DFT results

tetragonal PtTiGeSi in P4mm, no. 99 / LDA / mean density of states in a window of roughly ±0.2 eV centred on E_F 0.720 states/eV per atom / mean Fermi velocity ⟨v_F⟩ 3.949 10⁵ m/s / Hill shear modulus 49.57 GPa / isotropic Young's modulus in the Voigt–Reuss–Hill (VRH) scheme 135.1 GPa / C11 175.7 GPa / C12 159.7 GPa